First-principles data

According to PBEsol, the (001) surface of orthorhombic MoHfSi [Pnma] (film 4.1 angstroms in thickness) has a density of states within about 0.2 eV of the Fermi level of 0.898 states/eV per atom.
According to PBEsol, the (11-20) surface of WC-type VN [P-6m2] (film 6.8 angstroms in thickness) has a density of states within about 0.2 eV of the Fermi level of 0.666 states/eV per atom.
According to PBE, the (110) surface of tetragonal Ru2NbTi [P4/mmm] (film 4.3 angstroms in thickness) (remark: doubtful) has a density of states within about 0.2 eV of the Fermi level of 0.815 states/eV per atom.
At the PW91 level, a (100) slab of TiSi (thickness ≈ 10 Å, Al substituted for the outermost Si) shows a density of states within about 0.2 eV of the Fermi level of 0.686 states/eV per atom.
According to PBE, the (110) surface of tetragonal WGeSi [I4mm] (film 9.3 angstroms in thickness) has a density of states within about 0.2 eV of the Fermi level of 0.618 states/eV per atom.
At the PBEsol level, the (0001) surface of MgNi4S6 [R-3] (10.7 Å film) shows a density of states within about 0.2 eV of the Fermi level of 0.760 states/eV per atom.
According to PBE, the (110) surface of rock-salt TiC [Fm-3m] (film 10.7 angstroms in thickness) has a density of states within about 0.2 eV of the Fermi level of 0.349 states/eV per atom.
According to PBE, the (001) surface of monoclinic MoTaO4 [P2_1/c] (film 5.0 angstroms in thickness) has a density of states within about 0.2 eV of the Fermi level of 0.532 states/eV per atom.
According to PBEsol, the (100) surface of monoclinic WP2 [C2/m] (film 7.4 angstroms in thickness) has a density of states within about 0.2 eV of the Fermi level of 0.476 states/eV per atom.
At the PBEsol level, the (001) surface of CoCu2 [I4/mmm] (16.5 Å film) shows a density of states within about 0.2 eV of the Fermi level of 0.854 states/eV per atom, a spin polarisation near the Fermi level of -62.79 % and a largest spin moment on one atom of 1.686 μB.
At the PBEsol level, the (100) surface of TaW [Cmmm] (11.1 Å film) shows a density of states within about 0.2 eV of the Fermi level of 1.068 states/eV per atom.
At the r²SCAN level, the (10-10) surface of hexagonal CuBa [P6_3/mmc] (film 11.6 angstroms in thickness) shows a density of states within about 0.2 eV of the Fermi level of 0.738 states/eV per atom.
According to PBE, the (110) surface of B2 OsZr (film 11.6 angstroms in thickness) has a density of states within about 0.2 eV of the Fermi level of 0.692 states/eV per atom.
At the PBEsol level, the (10-10) surface of rhombohedral Hf2CO [R-3m] (film 5.6 angstroms in thickness) shows a density of states within about 0.2 eV of the Fermi level of 0.475 states/eV per atom.
At the LDA level, monoclinic PdRuGeSi [P2_1] shows a density of states within about 0.2 eV of the Fermi level of 0.158 states/eV per atom.
At the PBEsol level, the (010) surface of TiPdSi2 [P21/m] (5.3 Å film) shows a density of states within about 0.2 eV of the Fermi level of 0.625 states/eV per atom.